Computed values

TiI4 adsorbed on Si/Ti-terminated C54-TiSi2(131) (axes a < b < c) by rev-vdW-DF2 (remark: some starts fell apart, so it may be short-lived) -> smallest bond length between Ti of the adsorbate and Si of the surface 2.50 Å, minimum Ti(ads)-Ti(surf) bond distance 3.09 Å, smallest bond length between I of the adsorbate and Si of the surface 2.90 Å, smallest bond length between I of the adsorbate and Ti of the surface 2.73 Å, longest Ti–I bond in the adsorbed species 3.07 Å
adsorbed Ti(CH3) on the silicon-terminated (210) surface of TiSi (indexed with b < c < a) by rev-vdW-DF2 -> smallest bond length between Ti of the adsorbate and Si of the surface 2.38 Å, minimum Ti(ads)-Ti(surf) bond distance 2.88 Å, smallest bond length between C of the adsorbate and Ti of the surface 2.41 Å, length of the Ti–C bond in the adsorbed state 2.10 Å, longest C–H bond in the adsorbed species 1.12 Å